{"compound": "rhombohedral CaRuPb2O6", "space_group": "R3", "system": "ordered R3 structure with 43% unlike-atom pairs", "method": "HISS", "remark": "doubtful: it includes the strain energy of another functional's geometry", "energy difference ΔE with respect to the R-3 arrangement having 57% dissimilar-atom pairs [meV per atom]": 1.091}